Calculated properties

crystal; space group; case; method; remark; result
amorphous indium zinc oxide with an atomic In:Zn ratio of 1:3; -; "O atom (bonded to 1 In and 3 Zn; 3.44 Å from the defect) at interstitial H (charge -1; as a hydroxyl; nearest metals Zn at 2.3 Å, Zn at 2.4 Å, Zn at 2.5 Å, Zn at 2.5 Å and Zn at 2.5 Å)"; LAK on r2SCAN geometries; "such values missed their lab check; a learned potential made the glass; it may ionize in a larger cell; metals trap two of the electrons, and in HSE06 such forms are almost never as stable as charge +1"; quadrupole coupling C_Q of ¹⁷O -3.62 MHz
Nb_1 on W(100); -; -; r2SCAN+rVV10; the slab's magnetism may be an artefact; "distance to the nearest W atom (at the easiest hop's saddle) 2.35 Å; height above the clean surface's outermost atom (at the easiest hop's saddle) 1.19 Å; Bader charge (at the easiest hop's saddle) 0.38 e; magnitude of its Hirshfeld spin moment (at the easiest hop's saddle) 0.06 μB"
individual titanium atom adsorbed on the (110) surface of molybdenum under an equibiaxial compressive strain of 1.5%; -; -; r2SCAN+rVV10; -; "distance to the nearest Mo atom (at the easiest hop's saddle) 2.47 Å; height above the clean surface's outermost atom (at the easiest hop's saddle) 2.00 Å; Bader charge (at the easiest hop's saddle) 0.78 e; magnitude of its Hirshfeld spin moment (at the easiest hop's saddle) 1.20 μB"
amorphous Ga-Zn oxide (Ga:Zn = 1:1); -; "O atom (bonded to 1 Ga and 2 Zn; 3.79 Å from the defect) at interstitial H (charge -1; as a hydroxyl; nearest metals Zn at 2.4 Å, Zn at 2.4 Å, Zn at 2.5 Å, Zn at 2.6 Å and Ga at 2.7 Å)"; HSE06 on r2SCAN geometries; "such values missed their lab check; a learned potential made the glass; metals trap two of the electrons; includes a lasting rearrangement of the glass"; quadrupole coupling C_Q of ¹⁷O 5.52 MHz
Ge(110) surface with each topmost Ge atom bonded to one H atom; -; etch step (*Ge)(*GeH)2Ge• + CHF3(g) → (*Ge)(*GeH)2GeF + CHF2(g) (the dangling bond taking F from CHF3), cell area 1.36 nm²; HSE06-D3(BJ)//r2SCAN+rVV10; its k-points omit Γ, so the gap may be too wide; lowest unoccupied level of the slab (after the step, with any gaseous product gone, relative to vacuum) -2.88 eV
β-Si3N4(0001) with 6.0 NH2 and 6.0 NH per nm²; -; "band of the twist of NH2 bonded to Hf and Si (mixed with the wag of NH2 bonded to Hf and Si; the higher in wavenumber of 2 such; one mode per cell) at the reacting site before the step N-HfCl2(NH2)* + NH3 → N-HfCl(NH2)2* + HCl (earlier: HfCl4 binds at N-H and loses Cl as HCl, then NH3 replaces the grafted group's Cl with NH2, releasing HCl), 1.5 nm² cell"; GGA-PBEsol; such values missed their lab check in r2SCAN+rVV10; harmonic wavenumber 1079 cm-1
C; Fd-3m; Co on C's site, charge 0, spin 1/2, about C2v symmetry, nucleus: C with 4 C at 1.52 to 1.56 Å, 2.48 Å from the atom with the most spin, mean of 4 alike; HSE; -; "principal ¹³C hyperfine value (smallest in size) -6.72 MHz; principal ¹³C hyperfine value (middle in size) -8.14 MHz; principal ¹³C hyperfine value (largest in size) -8.75 MHz; core-polarization part of the isotropic ¹³C hyperfine coupling 0.92 MHz"
clean β2(2×4) reconstruction of GaAs(001); -; "reaction H2O(g) → OH* + H* (dissociative adsorption; OH goes to the Ga atom and H to the As atom) at a threefold atom at the trench's edge and the dimer atom that it bears (bare Ga and bare As), 2.55 nm² supercell"; transition-state theory on RPBE//r2SCAN+rVV10; r2SCAN+rVV10 missed its lab check on barriers; "log10 of the rate of crossing the barrier in s⁻¹ (from the gas at 1 Torr, per free site, 400 °C) -3.7; log10 of the rate of crossing the barrier in s⁻¹ (from the gas at 1 Torr, per free site, 550 °C) -2.5; log10 of the rate of crossing the barrier in s⁻¹ (from the gas at 1 Torr, per free site, 700 °C) -1.7; log10 of the rate constant of crossing the barrier in s⁻¹ (from the adsorbed state, 400 °C) 5.0"
O vacancy with added H near the interface of Hf₀.₅Zr₀.₅O₂/SiO₂ on Si(001); -; 0.1 Å into the amorphous SiO2 from interface 2, the first interface of SiO2 with Hf0.5Zr0.5O2; r²SCAN; "one site in one model; not checked against measurements"; passivation reaction energy (negative if exothermic) exchanging atoms with H2 molecules (Fermi level at mid-gap of Si) -1.03 eV
bare (110) facet of In₀.₅Ga₀.₅As; -; "etch step (*As)(*Cl)GaCl2 → the surface without it + GaCl3(g) (GaCl3 leaving; once the site has reacted with 3 Cl2), 1.46 nm² supercell"; rev-vdW-DF2//r2SCAN+rVV10; "not checked against measurements; no saddle was found; the alloy is an ordered stand-in"; activation barrier 0.94 eV
O6 Pb2 Ti1 Zr1; R3m; arsenic substituting for oxygen (As_O), at the 9b position, nearest neighbors 1 Zr, 1 Ti and 1 Pb, mean distance 2.19 Å; HSE; not checked against measurements; highest stable charge 7 e
Ge–H bond scission by NH₂O⁻(aq) in the Ge(GeH₃)₃-H cluster model of germanium; -; 3 extra explicit H2O, [etchant] = 1 M, associative alternative to the lowest pathway found; ωB97M-V/SMD//B3LYP-D4; "this method missed its lab check; the vibrations don't confirm a saddle; ωB97M-V's barriers for Ge and SiGe are far above those from measured etch rates"; Gibbs energy barrier at 25 °C (largest rise from the reactants or any minimum reached first) 124.2 kJ/mol
gas-phase dissociative ionization e⁻ + SiI(NMe2) → SiI + NMe2⁺ (rearranged) + 2 e⁻; -; -; ωB97M-V//ωB97X-D3(BJ); not checked against measurements; thermochemical threshold energy at 0 K 9.72 eV
rutile TiO₂; P4₂/mnm; magnesium substituting for titanium paired with an oxygen monovacancy (Mg_Ti–V_O), charge -1, spin 1/2, about C1 symmetry, nucleus: O with 3 Ti at 1.88 to 2.04 Å, 2.04 Å from the atom with the most spin, mean of 2 alike; HSE; the sign means little, as η is near 1; "quadrupole coupling eQVzz/h of ¹⁷O 1.26 MHz; field-gradient asymmetry η 0.95"
the reaction Mo(PF3)6* → Mo(PF3)5* + PF3* on Mo/N-terminated β-Mo2N(001); -; -; rev-vdW-DF2; this method puts whole depositions too far uphill; reaction energy (each species adsorbed separately) -2.42 eV
reaction CH3* → CH2* + H* on Si-terminated CoSi2(111) precovered with 5.4 CH3 per nm²; -; supercell area of 1.12 nm²; rev-vdW-DF2; "this method missed its lab check on clean surfaces' barriers; the surface itself rearranges; counts from the reactant's rearranged layer"; "reverse activation barrier from the separately adsorbed products 0.55 eV; energy of the transition state less that on the clean surface, both relative to the gas 0.04 eV"
thermal ALD of ZrSi2 on Si-terminated ZrSi2(021) (axes c < a < b) from ZrCp2Cl2, then SiHCl3, then H2; -; doses: 10 Pa for 2 s then 100 Pa for 10 s then 100 Pa for 10 s, with 5 s purges; a mean-field microkinetic model on rev-vdW-DF2 (worse than guessing on published processes); "this model missed its lab check; the model has no sink for the precursor's carbon, so any that stays limits growth; some by-products' volatility is assumed; no growth of ZrSi2, with solid SiC favoured; that may be false, as this functional puts deposition too far uphill"; "net Si growth per cycle (100 °C) 0.00 atoms/nm²; net Zr growth per cycle (100 °C) 0.00 atoms/nm²"
bare Al(111); -; ordered monolayer of the phosphonic acid C8H19O3P (R-PO(OH)2 → RPO3H* + ½ H2, R = octyl), 3.63 molecules per nm², 1 per cell; r2SCAN+rVV10 on rev-vdW-DF2 geometries; "this kind of calculation missed its lab check; such changes were mostly too negative; a thicker slab binds a little more weakly"; change in work function on coating -1.81 eV
Se1 Zn1; -; copper substituting for zinc (Cu_Zn), N↑ − N↓ equivalent to 1 μB at q = 0 and 0 μB at q = -1; r²SCAN; -; "mass-weighted displacement ΔQ between the charge states (0/-1) 1.84 amu^½ Å; largest displacement of an atom between the charge states (0/-1) 0.07 Å"
the aqueous cleavage of the Ti-O bond of Ti(OH)3-OSi(OH)3 (a cluster model of a silicate of Ti) by acid hydrolysis with H3O⁺; -; 3 further explicit waters, etchant at 1 mol/L, hydrolysis; ωB97M-V/SMD//B3LYP-D4; "this method missed its lab check; the metal has fewer neighbors than in many solids, so may react far more easily than its film; the metal may hold too few waters; ωB97M-V's barriers on metals are below measured ones; forms with a further bridge, which can be much lower, were left out"; "Gibbs energy barrier at 25 °C (largest rise from the reactants or any minimum reached first) 33.8 kJ/mol; log10 of the Eyring rate per bond in s⁻¹ (25 °C, 1 mol/L of etchant) 6.9"
Ca/Sn co-substituted wurtzite AlN with cation-site fractions of 12.5% Ca and 12.5% Sn; -; no applied stress, one quasirandom Al₃₆Ca₆Sn₆N₄₈ supercell, single-domain homogeneous reversal by way of the h-BN-type structure; DFT-LDA; not checked against measurements; "switching barrier 201.8 meV per formula unit; energy of the reversed state relative to the start, with the dopants left in place -10.1 meV per formula unit; spontaneous polarization (half the charge switched along c) 123.8 μC/cm²"
Si-O bond-breaking step in wet etching of Zr silicate by aqueous HF plus H₃O⁺ (cluster model SiF₃-OZr(OH)₃); -; with 3 extra water molecules treated explicitly, 1 mol L⁻¹ preassembled etchant, via an associative pathway; ωB97M-V/SMD//B3LYP-D4; "this method missed its lab check; the change with temperature is unreliable; the metal has fewer neighbors than in many solids, so may react far more easily than its film; the metal may hold too few waters; forms with a further bridge, which can be much lower, were left out"; "Gibbs energy barrier at 80 °C (largest rise from the reactants or any minimum reached first) 37.1 kJ/mol; log10 of the Eyring rate per bond in s⁻¹ (80 °C, 1 mol/L of preassociated etchant) 7.4"
rock-salt CaO with 8 Ba for Ca in 16 formula units; -; one quasi-random cell, stress-free, space group P1, pseudocubic axes a ≤ b ≤ c, single domain at 0 K and fixed strain; GGA-PBEsol; the same calculation in r2SCAN+rVV10 missed its lab check; "mean static permittivity 27.0; static permittivity along a 27.1; static permittivity along b 32.9; static permittivity along c 21.0"
N1 Zr1; Fm3̄m; vacancy-assisted iron migration, occupying the N lattice site, associated with a missing N atom; r²SCAN; -; "Bader charge of Fe (at the transition state) -1.42 e; magnetic moment of Fe (at the transition state) 0 μB; relaxation volume (at the transition state) 16.3 Å³; shortest Fe-N distance (at the transition state) 1.92 Å; shortest Fe-Zr distance (at the transition state) 2.32 Å"